Simulation summary

Zr<sub>3</sub>GeO<sub>8</sub> (I-42m), neutral Zr monovacancy (VZr) (8-fold site), 24-atom cell
functional: DFT (LDA)
cell spin magnetic moment: 0.000 Bohr magnetons
maximum site-projected spin moment: 0.000 Bohr magnetons